## clean MgO(100), one impact of a neutral 25 eV Ar atom, incident along the normal, aimed at a point 0.1 Å from the highest Mg atom, on a line that passes 0.10 Å from Mg at the top and 0.09 Å from O 2.1 Å below the top, slab at 0 K
r2SCAN molecular dynamics results
remark: not checked against measurements; one trajectory, not a mean
exit angle of the scattered Ar from the surface normal: 8 °
deflection angle of the reflected Ar from its incoming direction: 172 °